DFT results

Task: estimate the AMSET without the carriers' screening of phonons (r2SCAN's bands fitted to HSE06's, with spin-orbit coupling) result for Zn2SiO4-III (Pnma).
Answer: ratio of POP to total scattering rate for electrons in the pristine crystal at T = 900 K 98 %, thermoelectric power factor (PF) anisotropy ratio, best/worst axis, with electron doping optimised for the best axis (AMSET, T = 900 K) 1.1, maximum n-type power factor along the best axis at 900 K (AMSET) 2.4 μW/(cm K²), AMSET n-type conductivity at 900 K for n = 10¹⁹ cm⁻³ 13 S/cm and AMSET carrier mobility at an n-type doping level of 10¹⁹ cm⁻³ and T = 900 K 8 cm2/V·s

Q: What does DFT-HSE06 give for Sr3La4O9 (Cc)?
A: The ion-clamped dielectric constant is 3.95, the frequency of the lowest Γ-point optical mode is 29 cm-1 and the ω_max(Γ) with LO–TO splitting is 550 cm-1.

Q: What does r2SCAN's bands fitted to HSE06's (with spin-orbit coupling) give for chalcopyrite SnZnP2 (temperature: 600, bands: hse06, carriers: electrons, doping: 19)?
A: The band gap used in the calculation (HSE06 with spin-orbit coupling) is 1.65 eV.

Task: estimate the an index that was given by hand result for Ru2FeTa3 (Cmmm) (gap: HSE06, wavelength: 248, period: 100, width: 30, height: 150) (remark: with an index that was given by hand).
Answer: wire grid polarizer contrast ratio at 248 nm 32.5 dB, wire grid polarizer transmission (248 nm) 49 %, refractive index n of the film at 248 nm 2.27 and imaginary part of the film's refractive index at 248 nm 2.86

Q: What does Boltzmann equation in PET-OMat, on a structure that the potential relaxed and DFT didn't give for pyroxene MnSrGe2O6 (temperature: 300)?
A: The phonon ⟨Γ/ω⟩ at room temperature (MLIP, BTE) is 2.37 %, the ratio of coherences' conductivity κC to total lattice thermal conductivity at room temperature (Boltzmann equation, machine-learned force field) is 12.09 %, the MLIP-BTE ratio of four-phonon to total scattering for heat-conducting modes at room temperature is 4.7 % and the thermal-conductivity-weighted median phonon mean free path at room temperature from the BTE with a machine-learning interatomic potential is 24.1 nm.

Q: What does DFT-r2SCAN give for InCu4Y (F-43m)?
A: The shear modulus is 57 GPa and the E is 147 GPa.

Task: estimate the DFT-r2SCAN result for HgAg2SiSe4 (I-42m).
Answer: mean atomic volume 26 Å^3/atom

In the lab, CoMnSb (F-43m) shows a saturation moment per atom of 1.33 μB (C1b).
Q: What does DFT-r2SCAN give for C1b CoMnSb?
A: The largest site-resolved magnetic moment is 3.69 μ_B, the μ0M is 0.73 T, the magnitude of the spin polarisation P at the Fermi energy is 68 % and the min(E_non-FM) − EFM is 9 meV per magnetic atom.